Simulation summary

1. initially bare m-ZrO2(-111) after substitution of 1.5 O/nm² by 2 Cl per O removed, surface unit cell of 1.33 nm²: r²SCAN+rVV10 (remark: from a provisional projection) mean Cl-Zr ICOHP (added Cl bonded to 2 Zr) -2.70 eV, mean Cl-Zr bond order ICOBI (added Cl bonded to 2 Zr) 0.43